Calculated properties

* chlorine-modified reconstructed m-HfO<sub>2</sub>(001), with O replaced by 2 Cl (0.9 per 100 Å²), recoil ejection of HfCl from the surface, single trajectory, 20.65 eV kick to the whole HfCl group along the outward normal (4 Hf-O surface bonds, Hf 1.77 Å below the topmost atom), 1.06 nm² cell at 0 K, fragment taken as the kicked atoms with the ligands they carried, less any lost on the way: r2SCAN molecular dynamics (remark: may be off, as the trajectory didn't conserve energy well) kinetic energy associated with the fragment's normal velocity at 117.64 fs 4.46 eV, kinetic energy associated with the fragment's normal velocity at 144.55 fs 3.07 eV, kinetic energy associated with the fragment's normal velocity at 177.55 fs 1.80 eV, kinetic energy associated with the fragment's normal velocity at 222.55 fs 1.45 eV, kinetic energy associated with the fragment's normal velocity at 273.54 fs 0.77 eV